Calculated properties

low-density amorphous InGaZnO4 (4.75 g/cm³), Zn atom (bonded to 4 O; 3.60 Å from the defect) at an O vacancy holding one H (charge +1; as H on metal; the missing O was bonded to 1 Ga and 3 Zn; nearest metals Ga at 1.7 Å, Zn at 2.0 Å, Zn at 2.3 Å, Zn at 2.6 Å and Ga at 3.8 Å) | HSE06 on r2SCAN geometries (remark: such values missed their lab check; a learned potential made the glass) | nuclear quadrupole coupling constant C_Q of ⁶⁷Zn: 24.3 MHz